Task: estimate the r2SCAN result for triclinic Mg<sub>4</sub>O<sub>8</sub>TiZr (P-1).
Answer: volume 12.2 A^3/atom

Task: estimate the EAM (force field) result for orthorhombic Pd<sub>7</sub>Pt (Cmmm) (under uniaxial strain of +1.5% in the [001] direction).
Answer: volume 14.7 A^3/atom